Calculated properties

crystal  space group  case  theory  remark  result  experiment
Y3ZrCr6Mn2Al6C6  Cm  -  DFT-r2SCAN  -  elastic shear modulus 104 GPa; Young's modulus 244 GPa  -
indium monoselenide (InSe)  C2/m, no. 12  -  r²SCAN+rVV10  -  calculated minimum direct band gap 1.04 eV  InSe (rhombohedral, R3m): smallest direct gap 1.35 eV
indium hydroxide (In(OH)3)  R-3, no. 148  (11-20) surface plane  r²SCAN+rVV10  -  surface energy per unit area 0.9 J/m²  -
F8 Hf1 Pb1  I-4m2, no. 119  -  DFT-r2SCAN  -  bulk modulus K 78 GPa  -
NiAs2S4  P21/m  -  r²SCAN+rVV10  -  calculated bandgap energy 0.7 eV  -
ZrRuO4  P2/c  -  DFT-r2SCAN  -  net spin moment 0.0 μB/atom  -
Cs1 Cu1 Se1 Te3  P212121, no. 19  -  r²SCAN+rVV10  -  theoretical density 5.48 g/cc; energy relative to competing phases 27 meV atom⁻¹; cohesive energy of the solid 2.97 eV per atom  -
Ag1 Ni1 P1 S4  Pnma, no. 62  -  r²SCAN+rVV10  -  atomic volume 19 Å³ per atom  -
As4 Ba3 Mn4 Te4 Zn3  I-4m2, no. 119  -  r²SCAN+rVV10  -  net spin moment 0.0 μB/atom  -
Ge1 In1 Ni1  Pbcm, no. 57  -  DFT-r2SCAN  -  atomic volume 17 Å³ per atom  -
Fe4 Nb1 W1  P63mc, no. 186  (21-30) surface plane  DFT-r2SCAN  -  surface energy per unit area 2.9 J/m²  -
Ag2InSbO6  P-1  -  r²SCAN+rVV10  -  highest magnetic moment on any atom 0.25 μB; saturation magnetization 0.00 T; magnetic energy difference ΔE = E_other − EFM (lowest-energy other order) -16 meV per magnetic atom  -
KNaPdTe2  Cmc21  -  r²SCAN+rVV10  -  calculated bandgap energy 0.9 eV  -
Si3 Ti2 Y2  I213, no. 199  -  DFT-r2SCAN  -  E_f -0.5 eV per atom  -
B4 Be4 Nb3 V1  P-6m2, no. 187  (11-21) surface plane  DFT-r2SCAN  -  surface energy per unit area 3.5 J/m²  -
RhTe3  Pnnm  -  DFT-r2SCAN  -  bulk modulus K 63 GPa  -
Ga2 O1 Ru1 S2  P1, no. 1  -  r²SCAN+rVV10  -  net spin moment 0.0 μB/atom  -
Fe1 Tc1 Th2  Amm2, no. 38  -  DFT-r2SCAN  -  E_f 0.0 eV per atom  -
Ga1 Mn2 Ni3  P-3m1, no. 164  -  DFT-r2SCAN  -  theoretical density 8.09 g/cc; energy relative to competing phases 21 meV atom⁻¹; cohesive energy of the solid 4.21 eV per atom; electronic DOS g(EF) 0.74 per eV per atom  -
Ba1 Nb1 O4 Rb1  P212121, no. 19  -  G0W0 from r²SCAN  -  calculated minimum direct gap minus fundamental gap from G0W0, excluding exciton binding 0.00 eV  -
Bi2 Hf2 Si3  Pmm2, no. 25  -  r²SCAN+rVV10  -  net spin moment 0.0 μB/atom  -
Mg2ZrO4  R-3m  -  DFT-r2SCAN  -  E_f -3.2 eV per atom  -
F6 Fe1 Pd1  C2/c, no. 15  -  r²SCAN+U  -  energy relative to competing phases 32 meV atom⁻¹  -
ZrTa2O7  P21/c  -  DFT-r2SCAN  -  calculated minimum direct band gap 3.84 eV  -
Ge1 Mn1 O4  I41md, no. 109  -  r²SCAN+U  not an altermagnet  current spin polarization along the optimal direction 0.00 %; maximum altermagnetic splitting ΔE_max 0.00 eV; average altermagnetic spin splitting 0.000 eV  -
RbCeHgO3  Imm2  -  DFT-r2SCAN  -  theoretical density 6.90 g/cc; energy relative to competing phases 55 meV atom⁻¹; cohesive energy of the solid 4.57 eV per atom; electronic DOS g(EF) 0.36 per eV per atom  -
Ba2Sn  Pnma  -  DFT-r2SCAN  -  E_f -0.8 eV per atom  -
F1 Ir2 O3  P-1, no. 2  -  DFT-r2SCAN  the magnetic order is undecided  net spin moment 0.0 μB/atom  -
Br1 I2 O1 Ta1  C2/m, no. 12  -  r²SCAN+rVV10  -  atomic volume 29 Å³ per atom  -
ZnTiN2  Pmc21  -  DFT-r2SCAN  -  exothermicity of the O2 uptake reaction 6.06 eV per molecule; relative mass taken up as O2 in the first step 34.0 %  -
Be2 In1 N5 Si2  P21, no. 4  -  DFT-r2SCAN  -  theoretical density 4.51 g/cc; energy relative to competing phases 86 meV atom⁻¹; cohesive energy of the solid 5.38 eV per atom  -
Cr3 O6 W1  R3, no. 146  -  r²SCAN+U  -  highest magnetic moment on any atom 2.50 μB; saturation magnetization 0.00 T; magnetic energy difference ΔE = E_other − EFM (lowest-energy other order) -179.5 meV per magnetic atom  -